DFT results

compound  symmetry  system  method  remark  result
tetragonal Pb2 S1 Te1  I-42d, no. 122  -  mTASK  doubtful  hole mass (harmonic mean over directions) 0.675 m_e
RuRhNi2Cu8  I4/mmm  -  HSE06  doubtful  formation energy 0.09 eV per atom
Ir2Rh4Al3Ga3  Pmmm  -  v2-sregTM  doubtful: the average over energy may be far from the value at the Fermi level itself, and can even change the other way  density of states within about 0.4 eV of the Fermi level 0.367 states/eV per atom
CrNi3S4  P-43m  -  PBEsol+DMFT  -  largest lasting moment of a d shell in the paramagnet 0.209 μB; largest instantaneous moment of a d shell 1.911 μB; mass enhancement of the quasiparticles 1.493
cubic potassium fluorosilicate  -  -  PBEsol  doubtful  hole mass (harmonic mean over directions) 5.448 m_e
rhombohedral Cl6 Pt1 Sr1  R-3m, no. 166  on the lattice of SrPtBr6  r2SCAN+D3(BJ)  doubtful  hole mass (harmonic mean over directions) 4.304 m_e
tetragonal Pr1 Rh1 Si1  P4/nmm, no. 129  on the lattice of PrCoSi  HSE06  -  computed band gap 0.00 eV
monoclinic Al1 Ga2 In2 Sb5  C2, no. 5  -  HSE06  -  density 5.327 g/cm³; mean distance to the nearest neighbour 2.702 Å; lattice constant a 6.299 Å; lattice constant b 31.57 Å; lattice constant c 6.301 Å; β of the conventional cell 90.03 °
trigonal As1 B4 N1 P2  P3m1, no. 156  at 7.5 GPa  GFN1-xTB (tight binding)  -  volume 10.4 Å³ per atom
Al2STe2  C2/m  -  r2SCAN+D3(BJ)  -  mean electron effective mass 0.34 electron masses
orthorhombic Ba3 O7 Ti2  Imm2, no. 44  -1% biaxial strain in the (010) plane  SG4  doubtful  hole mass (harmonic mean over directions) 1.200 m_e
monoclinic Ca1 Fe1 O6 Si2  C2/c, no. 15  no spin  PBEsol+U  doubtful: it includes the strain energy of another functional's geometry  energy relative to the ferromagnetic start 1385 meV per Fe atom
orthorhombic Ni1 Si1 V1  Pnma, no. 62  -  HSE06  -  formation energy -0.63 eV per atom
monoclinic C2 O6 P2 Te2  C2/c, no. 15  at 6 GPa  r²SCAN  -  hole mass (harmonic mean over directions) 0.429 m_e
monoclinic Al4 As1 P1 Sb2  Cm, no. 8  +3% uniaxial strain along [001]  HSE06  -  volume 25.6 Å³ per atom
Ba2SrAlO  P4/mmm  -  MACE-MPA-0 (machine-learned potential)  -  volume 31.4 Å³ per atom
trigonal Ga2 Ge1 O6 Si1  P31m, no. 157  at 6 GPa  HSE06  -  change in volume -3.851 %
tetragonal germanium disulfide (GeS2)  P41212, no. 92  -  PBEsol+D3(BJ)  -  hole mass (harmonic mean over directions) 0.860 m_e
cubic Co1 Ir1 Ru1 Ti1  F-43m, no. 216  -  r²SCAN  -  volume 14.2 Å³ per atom
TaNbAs2  Imm2  -  LDA  -  formation energy -0.69 eV per atom
tetragonal Ge1 La1 Mn2 Si1  I4mm, no. 107  -  PBEsol+SOC  -  net magnetic moment 0.70 μB per atom
triclinic C16H10ZnN4O2  P-1, no. 2  -  HSE06+D3  -  volume 10.0 Å³ per atom
tetragonal F1 Nb1 O3 Rb2  I4mm, no. 107  -  vdW-DF2  without LO-TO splitting  highest zone-center phonon frequency 733 cm⁻¹
rhombohedral Ag2 Ba1 Ca2 Ga2  R-3m, no. 166  on the lattice of BaCa2Zn2Ga2  r²SCAN  -  density of states within about 0.2 eV of the Fermi level 0.772 states/eV per atom